First-principles data

1. IrSi (space group P2$_1$3, No. 198), +1% uniaxial strain along [001]: r²SCAN (remark: without LO-TO splitting) highest phonon wavenumber at q = 0 (without LO–TO splitting) 354 cm⁻¹
2. CaCuP (space group P63/mmc), +1.5% uniaxial strain along [0001]: PBEsol (remark: without LO-TO splitting) highest phonon wavenumber at q = 0 (without LO–TO splitting) 311 cm⁻¹